PBEsol predicts that Lu₂PtAl₃ [R3̄m, No. 166] (fixed La₂PtAl₃ cell) has a resistivity from phonons at 300 K (in the basal plane) of 42.05 μΩ cm, a resistivity from phonons at 300 K (along c) of 33.10 μΩ cm, an electron-phonon coupling constant λ of 0.676 and an electrons' mean free path at 300 K of 3.477 nm. SCAN+rVV10 predicts that Lu₂AsTe [R3m, No. 160] has a volume of 24.6 Å³/atom.